Computed values

Task: estimate the HSE06@PBE result for PbCdSSe (P3m1) (on the lattice of PbZnSSe).
Answer: calculated smallest direct gap 0.809 eV

Q: What does DFT-PBEsol give for ZrWO5 (Pm)?
A: The calculated smallest direct gap is 0.891 eV.